DFT results

Within DFT-HSE06, CsMo2O8V (space group P-3m1, trigonal) is found to have a bandgap calculated with the HSE06 hybrid functional of 2.46 eV.

Fe4K13O17 (space group P-1, triclinic) was studied in DFT-HSE06, where its bandgap calculated with the HSE06 hybrid functional equals 2.02 eV.

Al3Fe2NaO9 (space group P-3, trigonal) was studied in DFT-HSE06, where its bandgap calculated with the HSE06 hybrid functional equals 2.59 eV.

BC2Mn6Si (space group Amm2, orthorhombic) was studied in DFT-HSE06, where its bandgap calculated with the HSE06 hybrid functional equals 0.00 eV.

Within DFT-HSE06, vanadium triiodide (space group P-1, triclinic) is found to have a bandgap calculated with the HSE06 hybrid functional of 1.61 eV. In experiments on VI3 (phase not stated), the band gap is 0.7 eV.

C2CaN2Ni (space group R-3m, rhombohedral) was studied in DFT-HSE06, where its bandgap calculated with the HSE06 hybrid functional equals 0.38 eV.

Ag2BiLiNiO5 (space group C2/m, monoclinic) was studied in DFT-HSE06, where its bandgap calculated with the HSE06 hybrid functional equals 1.23 eV.

Within DFT-HSE06, K3OsTa2O9 (space group P-3m1) is found to have a bandgap calculated with the HSE06 hybrid functional of 1.65 eV.

Sr2CuIrO6 (space group I4/m) was studied in DFT-HSE06, where its bandgap calculated with the HSE06 hybrid functional equals 1.86 eV.

Within DFT-HSE06, Br4FeLi2 (space group Cmmm, orthorhombic) is found to have a bandgap calculated with the HSE06 hybrid functional of 3.15 eV.

Within DFT-HSE06, inverse spinel cobalt ferrite (space group Imma, orthorhombic) is found to have a bandgap calculated with the HSE06 hybrid functional of 1.79 eV.

Fe5Mg5Ni2O7 (space group P4/mmm, tetragonal) was studied in DFT-HSE06, where its bandgap calculated with the HSE06 hybrid functional equals 0.00 eV.

AlCr5S8 (space group F-43m, cubic) was studied in DFT-HSE06, where its bandgap calculated with the HSE06 hybrid functional equals 1.13 eV.

Ca2CuO6U (space group P2/m, monoclinic) was studied in DFT-HSE06, where its bandgap calculated with the HSE06 hybrid functional equals 1.61 eV.

Cl2Cu3O4Sr2 (space group I4/mmm, tetragonal) was studied in DFT-HSE06, where its bandgap calculated with the HSE06 hybrid functional equals 2.46 eV.

Within DFT-HSE06, MnNbI6 (space group P312) is found to have a bandgap calculated with the HSE06 hybrid functional of 1.07 eV.

F5IPbSn2 (space group Cm, monoclinic) was studied in DFT-HSE06, where its bandgap calculated with the HSE06 hybrid functional equals 3.50 eV.

Ba2FeO6Ru (space group Fm-3m, cubic) was studied in DFT-HSE06, where its bandgap calculated with the HSE06 hybrid functional equals 2.31 eV.

Within DFT-HSE06, LiO16V8 (space group P1, triclinic) is found to have a bandgap calculated with the HSE06 hybrid functional of 1.26 eV.

CoNi2O4 spinel (space group Fd-3m, cubic) was studied in DFT-HSE06, where its bandgap calculated with the HSE06 hybrid functional equals 0.12 eV.

manganese(III) oxide (space group Ibca, orthorhombic) was studied in DFT-HSE06, where its bandgap calculated with the HSE06 hybrid functional equals 1.32 eV. Measurements on Mn2O3 (ζ, perovskite, P-1) find a band gap of 0.45 eV (direct).

Within DFT-HSE06, AlF6LiTl (space group P-31c, trigonal) is found to have a bandgap calculated with the HSE06 hybrid functional of 1.21 eV.

ferric oxide (space group C2, monoclinic) was studied in DFT-HSE06, where its bandgap calculated with the HSE06 hybrid functional equals 2.75 eV. In the lab, Fe2O3 (α) shows a band gap of 2.2 eV (300 K, indirect).

Cs4Ni2Ti2O9 (space group C2) was studied in DFT-HSE06, where its bandgap calculated with the HSE06 hybrid functional equals 1.93 eV.